According to dielectric-dependent range-separated hybrid r²SCAN, an adatom of Ga on free-standing monolayer 2H-WSe2 (remark: such values missed their lab check) has an E(+/0) - E$_{VBM}$ of 1.73 eV, an E$_{CBM}$ - E(+/0) of 0.84 eV and an ε(+1/0) − E$_{vac}$ of -4.03 eV.

At the r²SCAN level, the point defect Si$_\text{Hf}$ in polar orthorhombic hafnium(IV) oxide in Pca2$_1$, No. 29 (N↑ − N↓ equivalent to 0 μB at q = 0 and 1 μB at q = -1, higher-lying local minimum at q = 0) (remark: this method missed its lab check) shows an E(0/-) - E$_{VBM}$ of 4.09 eV and an E$_{CBM}$ - E(0/-) of 0.85 eV.

At the HSE level, the point defect Re$_\text{Ga}$ in β-gallium sesquioxide in C2/m, No. 12 (Ga site in a shell of 4 O, mean radius 1.84 Å, charge states +4 and +3 with net moments of 0 μB and 1 μB respectively, the +3 state being metastable) shows an E(4+/3+) - E$_{VBM}$ of 1.02 eV and an E$_{CBM}$ - E(4+/3+) of 3.19 eV.

At the DD-RSH-CAM level, the point defect Cu$_\text{Hf}$ in ordered Hf$_{0.5}$Zr$_{0.5}$O$_2$ in Cmmm, No. 65 (remark: not converged with the cell's size; less sure for a partly filled d or f shell; the carriers may be the host's own; a charge may not be stable; this method missed its lab check) shows an E(+/0) - E$_{VBM}$ of 1.57 eV and an E$_{CBM}$ - E(+/0) of 4.95 eV.

At the r²SCAN level, the S$_\text{Si}$–O$_\text{i}$ center in c-elemental silicon (lowest-energy configuration for each charge state) shows an E(2+/+) - E$_{VBM}$ of 0.18 eV, a pressure derivative of the (+2/+1) level position above the valence-band maximum of 11 meV/GPa and a pressure derivative of the (+2/+1) level depth below the conduction-band minimum of -28 meV/GPa.

According to HSE, the point defect Nb$_\text{La}$ in rhombohedral perovskite lanthanum aluminium oxide (remark: less sure for a partly filled d or f shell; r2SCAN misplaces the host's 4f levels; a charge may not be stable; the host's gap may be too narrow) has an E(-/2-) - E$_{VBM}$ of 5.32 eV and an E$_{CBM}$ - E(-/2-) of 0.16 eV.

According to HSE, the point defect Au$_\text{Si}$ in β-carborundum (lowest-energy configuration for each charge state) (remark: the spin is unsure; not checked against measurements) has an E(+/0) - E$_{VBM}$ of 0.57 eV, a pressure derivative of the (+1/0) level position above the valence-band maximum of 4 meV/GPa and a pressure derivative of the (+1/0) level depth below the conduction-band minimum of -7 meV/GPa.

At the HISS level, Tc on Zr's site in monoclinic ZrO2 in P21/c (net spin 1 μB at charge -2 and 2 μB at charge -3) (remark: the spin is unsure; one charge is never the lowest (negative U); this method missed its lab check) shows an E(2-/3-) - E$_{VBM}$ of 5.98 eV and an E$_{CBM}$ - E(2-/3-) of 0.16 eV.

At the HSE level, the point defect Nb$_\text{Ga}$ in ordered Ga$_{0.875}$Al$_{0.125}$As in F$\bar{4}$3m, No. 216 (chemically ordered alloy, 4a site, 4 As neighbors, mean bond length 2.46 Å) (remark: spin-orbit coupling matters here, and is left out; less sure for a partly filled d or f shell) shows an E(+/0) - E$_{VBM}$ of 0.33 eV and an E$_{CBM}$ - E(+/0) of 1.15 eV.

According to r²SCAN, the Ge$_\text{Ga}$–N$_\text{i}$ center in hexagonal gallium mononitride (lowest-energy configuration for each charge state) (remark: the pair may not be bound; not checked against measurements) has an E(2+/+) - E$_{VBM}$ of 0.64 eV, a pressure derivative of the (+2/+1) level position above the valence-band maximum of -11 meV/GPa and a pressure derivative of the (+2/+1) level depth below the conduction-band minimum of 47 meV/GPa.